Calculated properties

calcium at the coincidence interface joining Cu(111) to bcc Ta(110), 0.78 nm² of interface per solute atom, supercell with 14:10 surface cells, rotation angle 10.2°, in-plane strains in Ta of 3.1% and -2.7% by DFT (r2SCAN) (remark: this method missed its lab check; an idealized interface, with no sites tried inside the Ta; the conductor would break within itself first) → Rice-Wang change in the work of separation per solute atom (negative if embrittling) (solute on the Cu fracture surface) -1.99 eV, change in the work of separation per area (solute on the Cu fracture surface) -0.41 J/m²
gas-phase conversion of GeH4 to GeH3N(CH3)2 via protonolysis by HN(CH3)2 with release of H2 by transition-state theory with Eckart tunneling on r2SCAN-D4//ωB97X-D3(BJ) (remark: the same calculation in ωB97M-V missed its lab check on rates) → log10 of the rate constant in cm³ molecule⁻¹ s⁻¹ (100 °C, high-pressure limit) -36.1, log10 of the rate constant in cm³ molecule⁻¹ s⁻¹ (200 °C, high-pressure limit) -31.3, log10 of the rate constant in cm³ molecule⁻¹ s⁻¹ (300 °C, high-pressure limit) -28.1, log10 of the rate constant in cm³ molecule⁻¹ s⁻¹ (400 °C, high-pressure limit) -25.8